DFT results

formula & space group & method & volume [Å^3/atom] \\
\hline
hexagonal Y$_6$Ga$_2$Al & P$\bar{6}$2m, hexagonal & r2SCAN & 26.9 \\